Computed values

Crystal  Symmetry  Case  Functional  Remark  Formation energy [eV atom⁻¹]  experiment
MnRbCsI<sub>6</sub>  F-43m, no. 216  -  PET-OMat-S (machine-learned potential)  -  -1.0  -
Pb<sub>6</sub>S<sub>2</sub>Se<sub>3</sub>Te  C2/m, no. 12  -  PET-MAD-S 1.6 (machine-learned potential)  -  -0.6  -
Be<sub>2</sub>SiGePSbAs<sub>2</sub>  P1, no. 1  -  MACE-MPA-0 (machine-learned potential)  -  -0.1  -
GaSc  Cmcm, no. 63  -  WC  doubtful: it includes the strain energy of another functional's geometry  -0.6  -
NbIrB3  Cmcm  -  DFT-PBEsol  -  -0.6  -
Cu<sub>4</sub>PtNiCo  C2/c, no. 15  -  MACE-MPA-0 (machine-learned potential)  -  0.0  -
CuScB  Cmcm, no. 63  -  GAM  doubtful: it includes the strain energy of another functional's geometry  -0.2  -
Pb<sub>5</sub>SSe<sub>2</sub>Te<sub>2</sub>  I4mm, no. 107  -  DFT (LDA)  doubtful: it includes the strain energy of another functional's geometry  -0.4  -
Pb<sub>4</sub>Na<sub>2</sub>Rb<sub>2</sub>Sb<sub>3</sub>As  Cm, no. 8  -  PET-MAD-S 1.6 (machine-learned potential)  -  -0.4  -
tetragonal TiZn<sub>2</sub>O<sub>4</sub>  -  -  vdW-DF2  doubtful: it includes the strain energy of another functional's geometry  -2.4  formation enthalpy = -1649.8 kJ/mol (tetragonal, 298 K)
SrCaCoMoO6  I-4  -  MS-PBEl  doubtful: it includes the strain energy of another functional's geometry  -2.2  -
RuCo3Ni3Zn  Fmm2  -  DFT-r2SCAN  doubtful: it includes the strain energy of another functional's geometry  0.1  -
AlInBSb<sub>3</sub>  Cm, no. 8  -  DFT-PBEsol  -  0.2  -
VZr<sub>2</sub>Hf<sub>2</sub>Se<sub>10</sub>  C2/m, no. 12  sheet, 1 layer thick  SOGGA  doubtful: it includes the strain energy of another functional's geometry  -1.1  -
Ti<sub>6</sub>C<sub>3</sub>SO  C2, no. 5  -  DFT-PBEsol  -  -1.3  -
BaSi4O9  P-6c2  -  DFT-r2SCAN  -  -3.1  -